We ran DFT-HSE06 on AgInSnSe4 (space group #82) and found that its highest zone-centre vibration of the computed cell is 237.9 cm⁻¹.

We ran PET-OMAD-S (machine-learned potential) on InAl3P2As2 (space group #35) and found that its highest zone-centre vibration of the computed cell is 402.6 cm⁻¹.